First-principles data

Crystal, System, Functional, Remark, Result
originally adsorbate-free β-Si₃N₄(101̄0) with 3.0 × 10¹⁴ N atoms/cm² each replaced by 3 Br, cell area 1.32 nm², r²SCAN+rVV10, "a rebuilt layer, which a real surface needn't reach; from a provisional projection; this coverage is unstable against its neighbours, or a lower structure was missed", "initial-state average ICOHP of the back bonds to N left unbroken, for surface Si that gains 1 added Br neighbours -9.72 eV; mean ICOHP of the intact Si–N back bonds after modification, for surface Si bonded to 1 added Br -7.73 eV"
"GaN(101̄0) whose top Ga and N atoms carry one OH and one H respectively, after adsorbing 1.0 HCl per nm²", cell area 0.99 nm², r²SCAN+rVV10, "a rebuilt layer, which a real surface needn't reach; from a provisional projection", "initial-state average ICOHP of the back bonds to N left unbroken, for surface Ga that gains 1 added Cl neighbours -5.53 eV; mean ICOHP of the intact Ga–N back bonds after modification, for surface Ga bonded to 1 added Cl -5.82 eV"
"O-adsorbed ZrN(100) (θ = 4.8 O/nm², initially adsorbate-free surface)", cell area 0.84 nm², r²SCAN+rVV10, "a rebuilt layer, which a real surface needn't reach; from a provisional projection", "initial-state average ICOHP of the back bonds to N left unbroken, for surface Zr that gains 2 added O neighbours -3.58 eV; mean ICOHP of the intact Zr–N back bonds after modification, for surface Zr bonded to 2 added O -5.74 eV"